Calculated properties

a-SiO₂ slab with 4.1 surface OH per nm², reaction [C4H12NSi]* + Mo(cht)(CO)3 → [C4H12NSi]Mo(cht)(CO)2* + CO (Mo(cht)(CO)3 = tricarbonyl(cycloheptatriene)molybdenum) at a full inhibitor layer of bis(dimethylamino)dimethylsilane (bound by SiMe2(NMe2)2 + H* → SiC4H12N* + C2H7N; 2.1 per nm²), less one molecule per cell,, surface cell area 1.45 nm² by ωB97M-V//r²SCAN+rVV10 (remark: not checked against measurements; a lower path may exist; from a constrained structure, not a true saddle; one patch of a glass that a learned potential made; the constraint may raise the top; the reference layer relaxed to a lower form; the slab has a lower form) => transition-state energy (relative to the separated reactants) 0.99 eV, activation barrier (from the adsorbed state) 1.88 eV
Cu (111), bare, reaction Ru(EtCp)2 → C14H17Ru* + H* (by C-H scission; Ru(EtCp)2 = bis(ethylcyclopentadienyl)ruthenium) at a full inhibitor layer of pyridine (bound by pyridine → C5H4N* + ½ H2; 4.7 per nm²), less one molecule per cell,, surface cell area 1.48 nm² by optB88-vdW//r²SCAN+rVV10 (remark: not checked against measurements; an unconfirmed saddle) => transition-state energy (relative to the separated reactants) 1.14 eV, activation barrier (from the adsorbed state) 2.26 eV, shift of the transition-state energy by the inhibitor (inhibited less uninhibited surface, each at its best site) 0.96 eV